Simulation summary

1. B19 TiPt in Pmma: DFT-PBEsol lowest optical phonon at the zone centre (negative if imaginary) 71.29 cm⁻¹
2. cubic Mn6AlGaN2 in Fm-3m: PET-OMat-S (machine-learned potential) lowest optical phonon at the zone centre (negative if imaginary) 100.0 cm⁻¹